DFT results

At the HSE06 hybrid DFT level, NbIrCo in P6_3/mmc, hexagonal (+2.4% uniaxial strain along [11-20]) shows a wavenumber of the lowest-lying optical phonon at the Brillouin zone centre (negative if imaginary) of 104.0 cm-1. According to GGA-PBEsol, Ba2Bi2O5 in P4/mmm, tetragonal has a wavenumber of the lowest-lying optical phonon at the Brillouin zone centre (negative if imaginary) of -50.16 cm-1.